DFT results

We ran HSE06+D3(BJ) on Mo substituting for Al near the interface of amorphous Al2O3 on single-layer MoS2 (z = 5.0 Å into a-Al2O3 (z = 0 at interface 1), bonding neighbors: 4 O) (remark: one site in one model; shallow levels aren't counted; includes a wider rearrangement of the stack) and found that its stable charge with the Fermi level at the VBM of monolayer MoS2 is 2 e and its stable charge with the Fermi level at the CBM of monolayer MoS2 is 1 e.